Computed values

Within DFT-PBEsol, Sr₄SnS₅ (I4/mmm, no. 139) is found to have a mean atomic volume of 26.1 Å³ per atom.
Co₂ZnGe (Cmmm, no. 65) was studied in DFT (LDA), where its mean atomic volume equals 11.2 Å³ per atom.
Within GFN1-xTB (tight binding), Cu₃AgCl₄ (I4̄2m, no. 121) ((001) in-plane biaxial strain of +1.6%) is found to have a mean atomic volume of 22.3 Å³ per atom.
Within DFT-PBEsol, Sc₂InAlN₄ (R3̄m, no. 166) ((0001) in-plane biaxial strain of +1.5%) is found to have a mean atomic volume of 11.1 Å³ per atom.
PtS₆F₂ (C2/m, no. 12) was studied in r2SCAN+rVV10, where its mean atomic volume equals 19.7 Å³ per atom.
Zr6AgIn (Pm-3) was studied in DFT (LDA), where its mean atomic volume equals 20.5 Å³ per atom.
CrAg₅ (Cmmm, no. 65) was studied in DFT-r2SCAN, where its mean atomic volume equals 17.2 Å³ per atom.
Within DFT-HSE06, Ca₂AgSn (Fm3̄m, no. 225) is found to have a mean atomic volume of 27.0 Å³ per atom.